Simulation summary

[HSE06 on r2SCAN geometries] amorphous InGaZnO4 quenched at 3 K/ps, In atom (bonded to 6 O; 2.53 Å from the defect) at interstitial H (charge +1; as a hydroxyl; nearest metals In at 2.5 Å, In at 2.7 Å, In at 2.7 Å, Zn at 2.7 Å and Ga at 2.7 Å) (remark: such values missed their lab check, which had only other elements; a learned potential made the glass): C_Q (e²qQ/h) of ¹¹⁵In = 216 MHz